First-principles data

At the harmonic transition-state theory on optB88-vdW//rev-vdW-DF2 level, the Co(0001)-mediated dissociation SiH3N(C(CH3)(NCH(CH3)2))(CH(CH3)2)_ad → SiH2N(C(CH3)(NCH(CH3)2))(CH(CH3)2)_ad + H_ad (remark: the same calculation in rev-vdW-DF2 missed its lab check on barriers; a lower, chelated state may have been missed; the path may rise further; it probably has a faster way to split; only an estimate, as no saddle converged; further bonds break past the saddle) shows a log10 of the forward rate constant in s⁻¹ (200 °C) of 10.3, a log10 of the forward rate constant in s⁻¹ (300 °C) of 10.5 and a log10 of the forward rate constant in s⁻¹ (400 °C) of 10.7.

According to harmonic transition-state theory on rev-vdW-DF2, the reaction Ru(C6H6)(chd)* → Ru(cyclo[CH2CHCHCHCHCH])(C6H6)* + H* on Ru(10-15) precovered with 5.9 NH per nm² (1.69 nm² cell, chd: 1,3-cyclohexadiene) (remark: this method missed its lab check on clean surfaces' barriers; the layer rearranges into a higher form than its reference, and a lower one may exist; the barrier may be far too high, as the path may not begin at the reactant's lowest pose; the search may have missed a lower arrangement of the layer; DFT didn't follow the whole path; may be too fast, as any rise to the separated fragments isn't counted) has a log10 of the forward rate constant in s⁻¹ (200 °C) of 3.2, a log10 of the forward rate constant in s⁻¹ (300 °C) of 4.8 and a log10 of the forward rate constant in s⁻¹ (400 °C) of 5.9.

At the harmonic transition-state theory on r²SCAN+rVV10//rev-vdW-DF2 level, CH3OH* dissociation to CH3O* + H* on CH2CHCH2/Mo(321) with 2.7 CH2CHCH2 species/nm² (simulation cell of 1.11 nm² in the surface plane) (remark: the same calculation in rev-vdW-DF2 missed its lab check on clean surfaces' barriers) shows a log10 of the forward rate constant in s⁻¹ (200 °C) of 12.0, a log10 of the forward rate constant in s⁻¹ (300 °C) of 12.2 and a log10 of the forward rate constant in s⁻¹ (400 °C) of 12.4.

According to harmonic transition-state theory on r²SCAN+rVV10//rev-vdW-DF2, the reaction Ni(CH3CH(CH2)NCHCHNCH(CH3)CH3)(iPr-dad)* → Ni(iPr-dad)* + CH3CH(CH2)NCHCHNCH(CH3)CH3* on Al-terminated NiAl(100) (iPr-dad: 1,4-diisopropyl-1,4-diazabutadiene) (remark: the same calculation in rev-vdW-DF2 missed its lab check on barriers; the saddle has no imaginary mode on a rigid slab; DFT didn't follow the whole path) has a log10 of the forward rate constant in s⁻¹ (200 °C) of 2.7, a log10 of the forward rate constant in s⁻¹ (300 °C) of 4.4, a log10 of the forward rate constant in s⁻¹ (400 °C) of 5.7 and a log10 of the backward rate constant in s⁻¹ (300 °C, per site at unit coverages) of -5.8.

At the harmonic transition-state theory on RPBE//rev-vdW-DF2 level, the reaction IrH(PF3)4* → Ir(PF3)4* + H* on Ir(111) precovered with 5.6 CO per nm² (1.61 nm² cell) (remark: an adsorbed state may be short-lived; the barrier may be too high, as the path starts above the reactants' lowest state; may be too fast, as any rise to the separated fragments isn't counted; the reactant is unbound in this method, so this means little) shows a log10 of the forward rate constant in s⁻¹ (200 °C) of -17.8, a log10 of the forward rate constant in s⁻¹ (300 °C) of -12.5 and a log10 of the forward rate constant in s⁻¹ (400 °C) of -8.8.

At the harmonic transition-state theory on optB88-vdW//rev-vdW-DF2 level, the reaction Mo(C6H6)2* → Mo(C6H6)* + C6H6* on Si-terminated tetragonal MoSi2(112) precovered with 1.2 C6H6 per nm² (simulation cell of 1.65 nm² in the surface plane) (remark: the same calculation in rev-vdW-DF2 missed its lab check on clean surfaces' barriers; an adsorbed state may be short-lived; the path may rise further; only an estimate, as no saddle converged; may be too fast, as any rise to the separated fragments isn't counted) shows a log10 of the forward rate constant in s⁻¹ (200 °C) of 11.4, a log10 of the forward rate constant in s⁻¹ (300 °C) of 11.5 and a log10 of the forward rate constant in s⁻¹ (400 °C) of 11.6.

According to harmonic transition-state theory on r²SCAN+rVV10//rev-vdW-DF2, Si3H8* → SiH3SiHSiH3* + H* on the Si-terminated NiSi2(111) surface with 5.2 CH2CHCH2/nm² preadsorbed (simulation cell of 1.15 nm² in the surface plane) (remark: the same calculation in rev-vdW-DF2 missed its lab check on clean surfaces' barriers; the surface itself rearranges; the layer has a lower arrangement that the search missed; the layer rearranges into a lower form than its reference; the search may have missed a lower arrangement of the layer; the barrier may be too low, as DFT didn't follow the whole path) has a log10 of the forward rate constant in s⁻¹ (200 °C) of -1.7, a log10 of the forward rate constant in s⁻¹ (300 °C) of 0.6, a log10 of the forward rate constant in s⁻¹ (400 °C) of 2.2 and a log10 of the backward rate constant in s⁻¹ (300 °C, per site at unit coverages) of 3.8.

At the harmonic transition-state theory on rev-vdW-DF2 level, the reaction ZrCp2Cl* → ZrCp2* + Cl* on Si-terminated ZrSi2(021) (axes c < a < b) (remark: this method missed its lab check on barriers) shows a log10 of the forward rate constant in s⁻¹ (200 °C) of 5.2, a log10 of the forward rate constant in s⁻¹ (300 °C) of 6.5, a log10 of the forward rate constant in s⁻¹ (400 °C) of 7.5 and a log10 of the backward rate constant in s⁻¹ (300 °C, per site at unit coverages) of 2.9.